Pb3SeTe2 (space group P-3m1) / DFT-PBEsol / atomic volume: 31.7 Å³ per atom